Simulation summary

At the r2SCAN+rVV10 level, the reaction Mo(NtBu)2(NMe2)2 → Mo(NtBu)2(NMe2)* + NMe2* (Mo(NtBu)2(NMe2)2 = bis(tert-butylimido)bis(dimethylamido)molybdenum) at a full inhibitor layer of (dimethylamino)trimethylsilane (bound by SiMe3(NMe2) → SiC5H14N* + ½ H2; 2.0 per nm²) on bare W(110) (1.48 nm² cell) (remark: an unconfirmed saddle; the inhibitors move aside, over an unknown barrier) shows a QTAIM charge of the reacting W atom at the transition state of 0.20 e, a QTAIM charge of the reacting Mo atom at the transition state of 2.06 e and a QTAIM charge of the reacting N atom at the transition state of -1.15 e.